DFT results

Crystal & Symmetry & Case & Theory & Remark & ΔE$_f$ [eV/atom] \\
\hline
Np2Rh2Zn & P4/mbm & - & optPBE-vdW & - & -0.3 \\
Na$_2$CuSbS$_4$ & I-42m & - & rMS-RPBEl & doubtful: it includes the strain energy of another functional's geometry & -0.5 \\
Be$_2$Pb$_5$S$_5$Se$_2$ & Cm & - & SevenNet-l3i5 (machine-learned potential) & - & -0.6 \\
RbKGeF$_6$ & P312 & - & r²SCAN & - & -3.0 \\
Li$_6$NiOF$_6$ & I4/mmm & - & PBE+U & - & -2.9 \\
Ge5Si2C7 & R3m & - & TM & doubtful: it includes the strain energy of another functional's geometry & 0.5 \\
Ru3Al2B2 & Cmmm & - & HSE06 & - & -0.6 \\
Sc$_2$InS & R-3m & - & RPA@PBEsol & doubtful: it includes the strain energy of another functional's geometry & -1.3 \\
C6H28N6S6Ge2 & P-1 & - & PBEsol & - & -0.3 \\
VTaMnGe & F-43m & - & LDA & - & 0.1 \\
IrPtCuAl$_3$ & Pmm2 & - & HSE06 & doubtful: it includes the strain energy of another functional's geometry & -0.3 \\
orthorhombic TiNbW2Al12 intermetallic & Pmmm, No. 47 & - & r²SCAN & - & -0.3 \\
SrPdAuAsSb & P4/nmm & - & MS-B86bl & - & -0.7 \\
magnesium hexafluorostannate & P312 & - & PBEsol & - & -2.9 \\
Pt$_3$Cu$_3$Al$_2$ & Pmmm & - & HSE06 & doubtful: it includes the strain energy of another functional's geometry & -0.7 \\
BeHgPbSe4 & Aem2 & - & TM & doubtful: it includes the strain energy of another functional's geometry & -0.2 \\
LiMgPdPb & F-43m & - & vdW-DF3-opt1 & - & -0.4 \\
ordered Cd$_{0.625}$Hg$_{0.375}$Se$_{0.75}$Te$_{0.25}$ & R3m & - & r²SCAN & - & -0.5 \\
Nb$_2$V$_2$Pt & Pm & Pm ordering, 55% unlike pairs & PBEsol & - & -0.2 \\
CuCo$_3$ & P-6m2 & - & LDA & doubtful: it includes the strain energy of another functional's geometry & 0.1 \\
Pd4In & Imma & - & HSE06 & - & -0.5 \\
ordered Mg$_{1.5}$Zn$_{0.5}$Au & Cmmm & - & PBEsol & - & -0.4 \\
InSe3 & Cmcm & - & r²SCAN+D3(BJ) & - & -0.2 \\
Hf$_5$Ta & P-62m & - & PET-OMAD-S (machine-learned potential) & - & 0.1 \\